Calculated properties

crystal	system	functional	minimum Ta–Ir separation [Å]	net atomic charge of the Ta solute from Bader analysis [e]	expansion normal to the boundary relative to the clean boundary [Å]
Ta at the grain boundary of a Σ5 (001) twist bicrystal of fcc Ir	substituting for Ir, 1.35 solute atoms per nm²	r2SCAN	2.65	1.78	0.01